First-principles data

According to DFT-HSE06, Eu3Mg4Y in P4/mmm (remark: without LO-TO splitting) has a highest Γ-point phonon frequency of 198 cm⁻¹. According to DFT-PBEsol, Al3B3Sb4As2 in P3m1 (remark: without LO-TO splitting) has a highest Γ-point phonon frequency of 594 cm⁻¹.